## Pb6SeTe5 [P-3m1], +2% uniaxial strain along [11-20]
SevenNet-l3i5 (machine-learned potential) results
strain energy Es: 1.712 meV/atom
tension-positive uniaxial stress: 0.798 GPa

## indium antimonide-I, +2.4% uniaxial deformation along [111]
PET-MAD-S 1.6 (machine-learned potential) results
strain energy Es: 4.554 meV/atom
tension-positive uniaxial stress: 1.692 GPa

## Sc2InAl3N6 [Cm], -1.5% biaxial strain in the (001) plane
PET-OMat-S (machine-learned potential) results
strain energy Es: 5.825 meV/atom
direction-averaged in-plane stress σip (positive for tension): -6.109 GPa

## Na2H2OTe [Pm], -2% uniaxial strain along [010]
MACE-MPA-0 (machine-learned potential) results
strain energy Es: 0.875 meV/atom
tension-positive uniaxial stress: -0.762 GPa

## Cs3TiF7 [P4/mbm], (001) plane strained biaxially by -2.4%
PBE results
strain energy Es: 2.135 meV/atom
direction-averaged in-plane stress σip (positive for tension): -0.677 GPa

## SiO2 (silica) [C2], (001) plane strained biaxially by -2%
LDA results
strain energy Es: 4.056 meV/atom
direction-averaged in-plane stress σip (positive for tension): -1.962 GPa

## ordered Ga0.5Al0.5N [R3m], -0.75% uniaxial deformation along [11-20]
SevenNet-0+D3(BJ) (machine-learned potential) results
strain energy Es: 0.546 meV/atom
tension-positive uniaxial stress: -2.072 GPa

## Ta2CN [P4/nmm], (100) plane strained biaxially by +1%
SevenNet-0 (machine-learned potential) results
strain energy Es: 2.464 meV/atom
direction-averaged in-plane stress σip (positive for tension): 3.477 GPa

## wurtzite aluminum phosphide [P63mc], -1% uniaxial deformation along [1-100]
BLYP results
strain energy Es: 0.843 meV/atom
tension-positive uniaxial stress: -1.233 GPa

## ordered Ga0.6Al0.4P0.2As0.8 [R3m], +1% uniaxial deformation along [0001]
MACE-MPA-0+D3(BJ) (machine-learned potential) results
strain energy Es: 0.879 meV/atom
tension-positive uniaxial stress: 1.256 GPa

## KInOSe [Pmm2], -2.4% uniaxial strain along [100]
MACE-MPA-0 (machine-learned potential) results
strain energy Es: 2.839 meV/atom
tension-positive uniaxial stress: -1.429 GPa

## Ni2Cu3 [C2/m], (001) plane strained biaxially by -4.5%
EAM (force field) results
strain energy Es: 37.81 meV/atom
direction-averaged in-plane stress σip (positive for tension): -12.27 GPa

## ordered Ge0.25Si0.75 [Cm], -0.5% uniaxial deformation along [100]
Tersoff (force field) results
strain energy Es: 0.231 meV/atom
tension-positive uniaxial stress: -0.711 GPa

## argutite (germanium dioxide), strained +4.5% in shear between [110] and [001]
PET-OMat-S+D3(BJ) (machine-learned potential) results
strain energy Es: 8.471 meV/atom
shear stress τ: 6.231 GPa

## AgP2 (silver diphosphide) [P21/c], strained +1.5% in shear between [001] and [010]
PBE results
strain energy Es: 0.652 meV/atom
shear stress τ: 0.721 GPa

## ordered In0.125Ga0.875P0.625As0.375 [Cm], -1% uniaxial deformation along [010]
GFN1-xTB (tight binding) results
strain energy Es: 0.683 meV/atom
tension-positive uniaxial stress: -0.959 GPa

## ordered Mg0.5Zn0.5O [P4/mmm], +3% uniaxial deformation along [110]
PET-OMat-S (machine-learned potential) results
strain energy Es: 3.850 meV/atom
tension-positive uniaxial stress: 3.978 GPa

## YInN2 [P4/nmm], +1.6% uniaxial deformation along [110]
PET-MAD-S 1.6+D3(BJ) (machine-learned potential) results
strain energy Es: 2.458 meV/atom
tension-positive uniaxial stress: 3.513 GPa

## ordered Na0.75Li0.25Cl0.75I0.25 [R3m], (0001)-plane biaxial strain: +2%, cell clamped out of plane
LDA results
strain energy Es: 3.576 meV/atom
direction-averaged in-plane stress σip (positive for tension): 1.249 GPa

## AlOCl [Pmmn], -2% uniaxial strain along [100]
MACE-MPA-0+D3(BJ) (machine-learned potential) results
strain energy Es: 3.664 meV/atom
tension-positive uniaxial stress: -3.859 GPa

## Li2CaGeO4 [I-42m], -0.5% biaxial strain in the (001) plane
SevenNet-l3i5 (machine-learned potential) results
strain energy Es: 0.231 meV/atom
direction-averaged in-plane stress σip (positive for tension): -0.655 GPa

## BaSrZr2O6 [Pmm2], -0.75% biaxial strain in the (001) plane
MACE-MPA-0 (machine-learned potential) results
strain energy Es: 1.635 meV/atom
direction-averaged in-plane stress σip (positive for tension): -2.305 GPa

## WS2 (tungsten disulfide), two-dimensional crystal, biaxial strain ε∥ = +0.5%
MACE-MPA-0 (machine-learned potential) results
strain energy Es: 0.759 meV/atom
average in-plane stress σ2D (+ tensile, − compressive): 0.821 N/m

## SrCd2As2 [P-3m1], (0001) plane strained biaxially by +2.4%
PBE+D3 results
strain energy Es: 9.337 meV/atom
direction-averaged in-plane stress σip (positive for tension): 2.307 GPa

## Ag5NiSn2 [Pmm2], -1% uniaxial deformation along [100]
PET-OMat-S (machine-learned potential) results
strain energy Es: 0.359 meV/atom
tension-positive uniaxial stress: -0.647 GPa

## ordered Ge0.625Si0.375 [P3m1], -2.4% uniaxial deformation along [0001]
GFN1-xTB (tight binding) results
strain energy Es: 5.224 meV/atom
tension-positive uniaxial stress: -2.976 GPa

## HfSiC2 [P3m1], (11-20)-plane biaxial strain: -1.5%, cell clamped out of plane
PET-MAD-S 1.6 (machine-learned potential) results
strain energy Es: 8.000 meV/atom
direction-averaged in-plane stress σip (positive for tension): -6.761 GPa

## Hf5C2N3 [R-3m], (0001) plane strained biaxially by -1.2%
MACE-MPA-0 (machine-learned potential) results
strain energy Es: 6.145 meV/atom
direction-averaged in-plane stress σip (positive for tension): -6.979 GPa

## BiAlO3 [R3m], (0001)-plane biaxial strain: +3%, cell clamped out of plane
PET-OMat-S (machine-learned potential) results
strain energy Es: 21.04 meV/atom
direction-averaged in-plane stress σip (positive for tension): 9.108 GPa

## InGaN2 [R3m], -3.6% biaxial strain in the (0001) plane, other dimensions held
GFN1-xTB (tight binding) results
strain energy Es: 26.07 meV/atom
direction-averaged in-plane stress σip (positive for tension): -8.492 GPa

## Pt3Ag [Cmmm], -1.5% [001] uniaxial strain, lateral dimensions fixed
PET-OMat-S (machine-learned potential) results
strain energy Es: 3.971 meV/atom
tension-positive uniaxial stress: -5.504 GPa

## brownmillerite Sr2In2O5 [Ima2], -0.8% uniaxial deformation along [100]
PBEsol results
strain energy Es: 0.369 meV/atom
tension-positive uniaxial stress: -0.820 GPa